DFT results

bare α-Al2O3(0001), surface Al atom (bonded to 3 O, and to Br of the adsorbate; 0.5 Å above the adsorbate-free surface's top heavy atom) beside reacted SiBr4 (split into Br3Si (on Al and O) and Br (on Al)), coverage 0.73 per nm² by r²SCAN ΔSCF on r²SCAN+rVV10 geometries (remark: its lab check passed, but had no case like this; other products may be lower) → E_B(Al 2p3/2) − E_B(substrate Al 2p3/2) -0.81 eV, initial-state component of the Al 2p3/2 binding energy shift with respect to the substrate line -0.99 eV, final-state contribution to the Al 2p3/2 core-level shift relative to the substrate peak 0.18 eV